When TiNbIr2 [I4/mmm] (double counting: fixed, bands: pbesol, kelvin: 600) is calculated with PBEsol+DMFT at 600 K with a fixed double counting, the magnetic-ion PDOS normalized to the total DOS at the poorer DMFT gap edge (0 when the gap is absent or determined by a wide band) is 0.00 %. When the Mn-Ga compound Mn₅Ga₃ [No. 65] is calculated with r²SCAN+DMFT at 600 K with a fixed double counting, the magnetic-ion PDOS normalized to the total DOS at the poorer DMFT gap edge (0 when the gap is absent or determined by a wide band) is 0.00 % and the DMFT average long-lived local moment per Mn atom is 2.91 μ_B.